First-principles data

| Formula | Space group | Case | Method | Remark | Result |
|---|---|---|---|---|---|
| (310)-oriented Cu2O8Ru3 surface | C2/m | terminated by O over RuO | r2SCAN | - | moment within spheres of topmost atoms (Ru) 0.33 μB; moment within spheres of topmost atoms (Cu) 0.04 μB |
| titanium pyroarsenate | C2/c | Ti self-interstitial | r²SCAN with HSE06 band edges | further charges may be stable | emission width at 300 K (hole capture at charge +3) 0.65 eV |
| AgZn2InTe4 | I-42m | Ag vacancy | r²SCAN+rVV10 with HSE06 band edges | - | transition level above valence band (0/-1) 0.05 eV; transition level below conduction band (0/-1) 1.48 eV |
| AgAs3K2Se6 | P2_1/c | Sr-on-Ag substitution, under the most favorable growth conditions for the defect | r²SCAN+rVV10 with HSE06 band edges | further charges may be stable | formation energy with Fermi level in mid gap 1.56 eV |